formula	symmetry	case	functional	remark	result
single Ti adatom on bare TiN(111), ending in Ti	-	-	r2SCAN+rVV10	this method missed its lab check on metal adatoms; the slab's magnetism may be an artefact	E$_b$ of the adatom relative to the free atom (negative = bound) -4.416 eV
atomic N adsorbed on Si-terminated CoSi2(111) precovered with 5.4 SiCl per nm²	-	1.12 nm² cell	optB88-vdW//rev-vdW-DF2	the same calculation in rev-vdW-DF2 missed its lab check on clean surfaces; the surface itself rearranges	adsorption energy penalty vs. the clean surface (positive = weaker binding) 0.31 eV
fluorinated anatase TiO2(101), with 10.3 F per nm²	-	reaction Ti* + 4 F* + 2 H2(g) → Ti vacancy + TiH2F2(g) + 2 HF(g) at a top Ti atom (originally bonded to 4 O and 2 F), 1.16 nm² cell	RPBE//r2SCAN+rVV10	r2SCAN+rVV10 missed its lab check on which materials etch	energy of the overall reaction per atom removed 5.22 eV
gas-phase protolysis Ti(N(CH3)2)4 + CH3CH(CH3)OH → Ti(CH3CH(CH3)O)(N(CH3)2)3 + HN(CH3)2	-	-	transition-state theory with Eckart tunneling on ωB97M-V//ωB97X-D3(BJ)	this method missed its lab check on rates; overstated, as the saddle lies below the reactants	log10 of the per-collision reaction probability at 100 °C in the high-pressure limit -6.1; log10 of the per-collision reaction probability at 200 °C in the high-pressure limit -6.3; log10 of the per-collision reaction probability at 300 °C in the high-pressure limit -6.4; log10 of the per-collision reaction probability at 400 °C in the high-pressure limit -6.5
GaP	-	phosphorus on the gallium site (P$_{\mathrm{Ga}}$), charge -1, spin 1/2, about C3v symmetry, nucleus: Ga with 4 P at 2.35 to 2.37 Å, 3.11 Å from the atom with the most spin, mean of 3 alike	r2SCAN on HSE06 geometries	the isotropic part lacks core polarization; in a test radical the isotropic part was over 25% off the all-electron value	⁶⁹Ga isotropic hyperfine coupling -20.2 MHz; b(⁶⁹Ga) (axial hf term, A∥ = a + 2b) -1.83 MHz
interstitial O in amorphous Ga-Zn-O with an Ga/Zn atomic ratio of 5/1	-	mean over 7 sites with 2 Ga + 1 Zn around the defect's anion, Fermi level at the conduction band minimum, against ½O2	HSE06	a learned potential made the glass; not checked against measurements, and a related check on crystals missed	E$_f$ (q = -2) -2.19 eV
outward migration of boron at Nb(110)	-	1.6 boron atoms per square nanometer, reaching the best surface site from the best buried site no deeper than 2.15 Å	BEEF-vdW + harmonic transition-state theory on rescaled rev-vdW-DF2 geometries and vibrations	not checked against measurements	log10 k (k in s⁻¹) at 200 °C 3.1; log10 k (k in s⁻¹) at 300 °C 4.8; log10 k (k in s⁻¹) at 400 °C 6.1
MoC	P-6m2	Bi migration by the vacancy mechanism, on Mo's site, paired with a vacancy of Mo	RPBE on r2SCAN geometries	not checked against measurements; activation energies built on it missed their lab check	E$_m$ (3D) 3.51 eV; peak energy of the highest impurity–vacancy exchange step, measured from the most strongly bound impurity–vacancy pair 1.47 eV
solid Ga(thd)3	-	molecular crystal, C2/c, Z = 4 per primitive cell, hypothetical packing taken from the Sc analogue, ordered model of a disordered structure	rev-vdW-DF2	-	volumetric mass density 1.141 g/cm^3; unit cell dimension along the unique axis 17.214 Å
C	Fd$\bar{3}$m	nitrogen on a lattice site complexed with sulfur on a lattice site (N$_{\mathrm{C}}$–S$_{\mathrm{C}}$), charge 0, spin 1/2, about Cs symmetry, nucleus: C with 4 C at 1.51 to 1.55 Å, 3.95 Å from the atom with the most spin	PBEsol on HSE06 geometries	this charge is never the stable one	A$_{iso}$(¹³C) 38.4 MHz; anisotropic ¹³C HFC A$_{aniso}$ (A∥ = A$_{iso}$ + 2A_aniso) 0.96 MHz; integrated spin magnetization in the atom's Voronoi volume 0.013 electrons
hydrogenated amorphous silicon, with 10% H (modelled as H12Si108)	-	reaction Si-Si + H2S → Si-SH + H-Si of one molecule with one Si-Si bond, at one 2.39 Å bond picked for a low transition state, with the attacked Si bonded to 4 Si, and the leaving Si to 4 Si at angles of 94°, 120° and 124° to the bond	r2SCAN+rVV10	barely checked against measurements; a learned potential made the glass; other bonds change too; some cells of the glass have a lower form; probably about 0.2 eV too low, to judge by coupled cluster on molecules	E$_{TS}$ (vs. free gas + empty glass) 0.79 eV
shorted wurtzite-Al$_{0.67}$Sc$_{0.33}$N (0001) capacitor with Mo(110) as the lower and Al(111) as the upper electrode	-	8 cation planes thick, ordered alloy with zigzag chains of the rarer cation, bcc Mo and fcc Al strained to fit the film, abrupt single-domain model, polarized toward the top interface, at the interface that the polarization points away from	r2SCAN+rVV10	not checked against measurements	interlayer spacing between the last cation layer of the film and the first electrode layer 2.55 Å; buckling of the first electrode layer 0.28 Å; areal Bader charge density of the nearer half of the electrode 3.24 e/nm²; average Bader charge per N atom in the film's outermost N layer -2.02 e; Δz$_{max}$ of the film's N beyond its outermost cations 0.86 Å